Compound & Symmetry & Method & Heat of formation [eV per atom] & measured \\
\hline
YMg2Au3 & P-3m1 & r2SCAN meta-GGA & -0.73 & - \\
Zr4InGeC2 & P-6m2 & r2SCAN meta-GGA & -0.86 & - \\
Pr4O3I4 & Pmm2 & r2SCAN+rVV10 & -2.64 & - \\
barium hexafluoroantimonate & P-1 & r2SCAN+rVV10 & -2.94 & - \\
Sr2TmSbO6 & P21/c & r2SCAN meta-GGA & -2.99 & - \\
NaNpH2Cl8 & P-1 & r2SCAN+rVV10 & -1.50 & - \\
potassium metaphosphate & Pnma & r2SCAN meta-GGA & -2.44 & KPO3 (monoclinic, P21/c): formation enthalpy -1246 kJ/mol \\
V5Cr4Zn & P4/mmm & r2SCAN meta-GGA & 0.02 & - \\
Sr2Cu4Al5 & Fmmm & r2SCAN meta-GGA & -0.24 & - \\
Mg5Ag & R32 & r2SCAN meta-GGA & -0.06 & - \\
La2Rh2O7 & Fd-3m & r2SCAN meta-GGA & -2.22 & - \\
LaRu4P3 & P4/mmm & r2SCAN meta-GGA & -0.87 & - \\
Cu4Zn2Ga3 & C2/m & r2SCAN meta-GGA & 0.00 & - \\
Mg3Rh2Cu & Cmmm & r2SCAN meta-GGA & -0.40 & - \\
Cu7Sn & Fm-3m & r2SCAN meta-GGA & 0.06 & - \\
YbHgSn & P63mc & r2SCAN meta-GGA & -0.58 & - \\